Crystal; System; Theory; Remark; Quadrupole coupling C_Q of ⁷¹Ga [MHz]; Field-gradient asymmetry η
glassy InGaZnO4; "Ga atom (bonded to 4 O; 3.43 Å from the defect) at an O vacancy (charge +2; the missing O was bonded to 3 In and 1 Ga; nearest metals Ga at 2.1 Å, In at 2.3 Å, In at 2.4 Å, In at 2.5 Å and Zn at 3.1 Å)"; r2SCAN meta-GGA; "such values missed their lab check; a learned potential made the glass; includes a lasting rearrangement of the glass"; 24.2; 0.88